{"compound": "Sc3In2Te6", "space_group": "C2/m", "method": "PBEsol", "DOS near EF (about ±0.4 eV) [states/eV per atom]": 0.287}
{"compound": "L10 VIr", "space_group": "P4/mmm", "system": "Nb atom occupying a vanadium lattice site, site fraction 1/16", "method": "r2SCAN", "DOS near EF (about ±0.4 eV) [states/eV per atom]": 0.988}
{"compound": "Fe₆GaGe", "space_group": "P6̄m2", "system": "neutral antisite Ge on the Fe sublattice (site 2 of 2), simulation box of 24 atoms", "method": "vdW-DF-cx", "DOS near EF (about ±0.4 eV) [states/eV per atom]": 0.839, "spin polarisation of the electronic states near the Fermi level [%]": -29.58, "total magnetic moment per cell [μB]": 35.24, "largest local magnetic moment (spin contribution) [μB]": 2.183}
{"compound": "V₃Mn₄Ga", "space_group": "Pmmm", "system": "Pb atom occupying a Ga lattice site, site fraction 1/4", "method": "PBEsol", "DOS near EF (about ±0.4 eV) [states/eV per atom]": 0.675, "spin polarisation of the electronic states near the Fermi level [%]": -39.95, "total magnetic moment per cell [μB]": 6.189, "largest local magnetic moment (spin contribution) [μB]": 0.835}
{"compound": "Fe₂Al₃Si", "space_group": "Fd3̄m", "method": "AM05", "DOS near EF (about ±0.4 eV) [states/eV per atom]": 0.597}
{"compound": "Au₄In₁₀Bi", "space_group": "P1̄", "system": "neutral antisite Bi on the Au sublattice (site 2 of 2), simulation box of 30 atoms", "method": "r2SCAN", "DOS near EF (about ±0.4 eV) [states/eV per atom]": 0.358}
{"compound": "Sc₄As₃S", "space_group": "Cmmm", "method": "PBEsol", "DOS near EF (about ±0.4 eV) [states/eV per atom]": 0.257}
{"compound": "Mg₅RhAg", "space_group": "P4/mmm", "system": "Ru atom occupying a Rh lattice site, site fraction 1/4", "method": "HSE06", "DOS near EF (about ±0.4 eV) [states/eV per atom]": 0.337}